Calculated properties

BaSeAs₂O₈ (space group C2/m, no. 12)
functional: BLYP+D3
remark: doubtful
mh* (harmonic average over directions): 2.155 m_0

Zn3Si2GeP6 (space group C2)
functional: r2SCAN-L
mh* (harmonic average over directions): 0.277 m_0

YScTa2O8 (space group P2)
functional: TASK
remark: doubtful
mh* (harmonic average over directions): 2.607 m_0

Zn₄Si₃GeO₁₂ (space group R3, no. 146)
functional: r2SCAN
mh* (harmonic average over directions): 2.090 m_0
excess enthalpy over a mechanical mixture of R3c ZnGeO₃ and R3c ZnSiO₃: 6.209 meV per atom